{"compound": "Mg4SeTe3", "space_group": "R3m", "method": "r2SCAN", "softest optical mode frequency at q = 0 (negative if unstable) [cm⁻¹]": 32.69, "mean high-frequency relative permittivity": 4.825, "isotropically averaged refractive index n(λ → ∞)": 2.197, "optical birefringence (extraordinary minus ordinary)": -0.002}